Computed values

| Crystal | Space group | Theory | Result |
|---|---|---|---|
| GdNbO4 | C2/c | r2SCAN, quasi-harmonic to first order | average linear CTE at 300 K (r2SCAN) 10.6 ppm/°C; linear thermal expansivity α averaged from 300 K to 1000 K using the r2SCAN meta-GGA 11.7 ppm/°C; r2SCAN-calculated mean Grüneisen constant at 300 K 1.71; r2SCAN thermal pressure coefficient at 300 K 4.27 MPa/K |
| Zn2SnSiAs4 | I-4 | harmonic phonons in HSE06 (as a correction to r2SCAN's) | per-axis RMS thermal displacement of Sn atoms at 298 K from HSE06 0.091 Å; tin phonon band centre (HSE06 hybrid functional) 141 cm⁻¹ |
| ZnIn(AsO4)F2 | #33 | HSE06 hybrid DFT | ω of the strongest Raman line (ω > 50 cm⁻¹, HSE06) 853 cm⁻¹; Raman scattering efficiency of the strongest peak above 50 cm⁻¹ (HSE06) 72.4 10⁻⁹ per cm and steradian; total Raman dS/dΩ (HSE06, non-LO modes with ω > 50 cm⁻¹) 287.2 10⁻⁹ per cm and steradian; area of the dominant Raman line normalised to that of the whole spectrum, from the HSE06 hybrid functional 25 %; ω_max(Γ) in HSE06 without LO-TO splitting 872 cm⁻¹ |
| LiBO2 | #4 | r2SCAN meta-GGA | shear elastic modulus 32 GPa; E-modulus 81 GPa |